Computed values

monoclinic Li$_2$MgSiS$_2$Se$_2$ [C2, #5] was studied in PET-MAD-S 1.6 (machine-learned potential), where its softest optical mode frequency at q = 0 (negative if unstable) equals 90.91 cm^-1. Within AM05, NbMo3CN3 [P3m1] is found to have a D(E) averaged from about 0.2 eV below to about 0.2 eV above E$_F$ of 0.342 states/eV per atom. rhombohedral Ga$_2$Bi$_2$Se$_3$Te$_3$ [R3m, #160] was studied in rev-vdW-DF2, where its atomic volume equals 28.0 Å³/atom. monoclinic ZrSnSe$_2$Te$_2$ [Cm, #8] (-3.6% biaxial strain in (100), no Poisson relaxation) was studied in HSE06+D3(BJ), where its calculated bandgap equals 0.00 eV. Within mBEEF, cubic AlCr [Fd$\bar{3}$m, #227] is found to have a calculated minimum direct band gap of 1.061 eV. Within r²SCAN, cubic Cu$_4$P$_6$N$_{12}$O [I$\bar{4}$3m, #217] is found to have a net spin moment of 0.17 Bohr magnetons per atom. Within HSE, Y3PdNiCuAl3 [P-6] is found to have a D(E) averaged from about 0.2 eV below to about 0.2 eV above E$_F$ of 0.579 states/eV per atom. Within SevenNet-l3i5 (machine-learned potential), tetragonal Bi$_3$Cu$_4$Rb [P4/mmm, #123] is found to have an E$_{form}$ of 0.06 eV/atom. Within MACE-MPA-0 (machine-learned potential), monoclinic Ag$_7$Co$_3$ [C2/m, #12] is found to have an E$_{form}$ of 0.34 eV/atom. monoclinic TiBaS$_4$ [C2/c, #15] was studied in SevenNet-l3i5 (machine-learned potential), where its atomic volume equals 28.5 Å³/atom. D019 Ir$_3$Mo was studied in GGA-PBEsol, where its calculated bandgap equals 0.00 eV. Within DFT-LDA, trigonal Ge$_2$SnS$_2$Te [P3m1, #156] is found to have a hole eff. mass (directional harmonic avg.) of 0.471 mₑ. orthorhombic CoRu$_3$Hf$_4$ [Pmmm, #47] ((001) biaxial strain, ε = +1%) was studied in r²SCAN, where its net spin moment equals 0.16 Bohr magnetons per atom. tetragonal Ga$_4$Mo$_3$Mn [P4/mmm, #123] was studied in rMS-RPBEl (remark: not the ground state), where its calculated bandgap equals 0.00 eV. Within r2SCAN+D3(BJ)-ATM, C12H30I4N2 [C2/m] (at 6 GPa) is found to have a softest optical mode frequency at q = 0 (negative if unstable) of -33.75 cm^-1, a one-third of the trace of the high-frequency dielectric tensor of 4.062 and a mean long-wavelength refractive index of 2.015. Within GGA-PBEsol, tetragonal Zn$_3$Ni [I4/mmm, #139] is found to have an atomic volume of 12.5 Å³/atom.